MnAu8Cu2 (space group C2/m, No. 12) by PBEsol+DMFT → largest screened d-shell local moment in the paramagnetic phase 3.847 Bohr magnetons, largest instantaneous d-shell magnetic moment 3.934 Bohr magnetons